Calculated properties

Within mBEEF, tetragonal VTiGe (space group P4/nmm, #129) is found to have a density of states within about 0.2 eV of the Fermi level of 0.516 states/eV per atom.